Calculated properties

compound & symmetry & theory & remark & E$_{form}$ [eV atom⁻¹] \\
\hline
In$_2$GaNAs$_2$ & P3m1, No. 156 & r²SCAN & doubtful: it includes the strain energy of another functional's geometry & -0.19 \\